DFT results

According to r2SCAN+rVV10 shifted to the HSE06 gap, C$_{32}$H$_{28}$Cl$_{4}$CuN$_{6}$O$_{2}$ [P$\bar{1}$, no. 2] has a refractive index n (λ → ∞) of 1.73, an ε$_{inf}$ of 2.99, an optical constant n at 589 nm of 1.76, a birefringence Δn at long wavelengths of 0.241, a birefringence (λ = 589 nm) of 0.260 and an Abbe number of 31.
According to r2SCAN shifted to the HSE06 gap, CaGaF$_{5}$ [C2/c, no. 15] has a refractive index n (λ → ∞) of 1.41, an ε$_{inf}$ of 2.00, an optical constant n at 589 nm of 1.42, a birefringence Δn at long wavelengths of 0.007, a birefringence (λ = 589 nm) of 0.007 and an Abbe number of 100.
At the r2SCAN+rVV10 shifted to the HSE06 gap level, Ba$_{2}$CuCl$_{6}$ [P2$_{1}$/c, no. 14] shows a refractive index n (λ → ∞) of 1.78, an ε$_{inf}$ of 3.17, an optical constant n at 589 nm of 1.82, a birefringence Δn at long wavelengths of 0.068, a birefringence (λ = 589 nm) of 0.089 and an Abbe number of 21.
According to r2SCAN+rVV10 shifted to the HSE06 gap, Na2SrCeBr8 [P2/m] has a refractive index n (λ → ∞) of 1.88, an ε$_{inf}$ of 3.53, an optical constant n at 589 nm of 2.17, a birefringence Δn at long wavelengths of 0.032, a birefringence (λ = 589 nm) of 0.146 and an optical absorption edge at 1 μm⁻¹ (direct transitions only) of 1.88 eV.
According to r2SCAN+rVV10 shifted to the HSE06 gap, Al2SeSCl2 [Cm] has a refractive index n (λ → ∞) of 1.95, an ε$_{inf}$ of 3.79, an optical constant n at 589 nm of 1.99, a birefringence Δn at long wavelengths of 0.067, a birefringence (λ = 589 nm) of 0.079 and an Abbe number of 29.
At the r2SCAN shifted to the HSE06 gap level, CuAuF$_{4}$ [P$\bar{1}$, no. 2] shows a refractive index n (λ → ∞) of 1.90, an ε$_{inf}$ of 3.62, an optical constant n at 589 nm of 2.04, a birefringence Δn at long wavelengths of 0.336, a birefringence (λ = 589 nm) of 0.453 and an Abbe number of 6.1.
According to r2SCAN+rVV10 shifted to the HSE06 gap, Rb$_{4}$Fe$_{2}$S$_{5}$ [P$\bar{1}$, no. 2] has a refractive index n (λ → ∞) of 2.07, an ε$_{inf}$ of 4.29, an optical constant n at 589 nm of 2.24, a birefringence Δn at long wavelengths of 0.192, a birefringence (λ = 589 nm) of 0.260 and an optical absorption edge at 1 μm⁻¹ (direct transitions only) of 2.60 eV.
At the r2SCAN+rVV10 shifted to the HSE06 gap level, RbHgBrF$_{2}$ [P2$_{1}$/m, no. 11] shows a refractive index n (λ → ∞) of 1.71, an ε$_{inf}$ of 2.93, an optical constant n at 589 nm of 1.75, a birefringence Δn at long wavelengths of 0.186, a birefringence (λ = 589 nm) of 0.210 and an Abbe number of 27.
According to r2SCAN+rVV10 shifted to the HSE06 gap, C$_{10}$H$_{16}$Cl$_{4}$Se [C2/c, no. 15] has a refractive index n (λ → ∞) of 1.79, an ε$_{inf}$ of 3.20, an optical constant n at 589 nm of 1.83, a birefringence Δn at long wavelengths of 0.222, a birefringence (λ = 589 nm) of 0.264 and an Abbe number of 30.
At the r2SCAN+rVV10 shifted to the HSE06 gap level, C$_{10}$H$_{14}$AgNO$_{6}$S [P2$_{1}$, no. 4] shows a refractive index n (λ → ∞) of 1.83, an ε$_{inf}$ of 3.36, an optical constant n at 589 nm of 1.92, a birefringence Δn at long wavelengths of 0.167, a birefringence (λ = 589 nm) of 0.216 and an Abbe number of 11.
At the r2SCAN+rVV10 shifted to the HSE06 gap level, UBrCl$_{2}$ [Cmcm, no. 63] shows a refractive index n (λ → ∞) of 2.07, an ε$_{inf}$ of 4.30, an optical constant n at 589 nm of 2.17, a birefringence Δn at long wavelengths of 0.108, a birefringence (λ = 589 nm) of 0.180 and an optical absorption edge at 1 μm⁻¹ (direct transitions only) of 2.48 eV.
At the r2SCAN shifted to the HSE06 gap level, NdY$_{3}$S$_{6}$ [P2$_{1}$/m, no. 11] shows a refractive index n (λ → ∞) of 2.48, an ε$_{inf}$ of 6.14, an optical constant n at 589 nm of 2.65, a birefringence Δn at long wavelengths of 0.024, a birefringence (λ = 589 nm) of 0.035 and an optical absorption edge at 1 μm⁻¹ (direct transitions only) of 2.52 eV.
At the r2SCAN+rVV10 shifted to the HSE06 gap level, NaClO$_{4}$·2H$_{2}$O [P$\bar{1}$, no. 2] shows a refractive index n (λ → ∞) of 1.49, an ε$_{inf}$ of 2.22, an optical constant n at 589 nm of 1.50, a birefringence Δn at long wavelengths of 0.028, a birefringence (λ = 589 nm) of 0.028 and an Abbe number of 80.
At the r2SCAN shifted to the HSE06 gap level, Ba$_{3}$B$_{6}$O$_{11}$F$_{2}$ [P2$_{1}$, no. 4] shows a refractive index n (λ → ∞) of 1.64, an ε$_{inf}$ of 2.70, an optical constant n at 589 nm of 1.66, a birefringence Δn at long wavelengths of 0.039, a birefringence (λ = 589 nm) of 0.040 and an Abbe number of 81.
At the r2SCAN shifted to the HSE06 gap level, RbCdHfF$_{7}$ [Cmcm, no. 63] shows a refractive index n (λ → ∞) of 1.48, an ε$_{inf}$ of 2.20, an optical constant n at 589 nm of 1.49, a birefringence Δn at long wavelengths of 0.007, a birefringence (λ = 589 nm) of 0.008 and an Abbe number of 89.
At the r2SCAN+rVV10 shifted to the HSE06 gap level, Cu$_{2}$P$_{8}$Se$_{3}$Br$_{2}$ [Pbcm, no. 57] shows a refractive index n (λ → ∞) of 2.60, an ε$_{inf}$ of 6.73, an optical constant n at 589 nm of 2.82, a birefringence Δn at long wavelengths of 0.108, a birefringence (λ = 589 nm) of 0.169 and an optical absorption edge at 1 μm⁻¹ (direct transitions only) of 2.48 eV.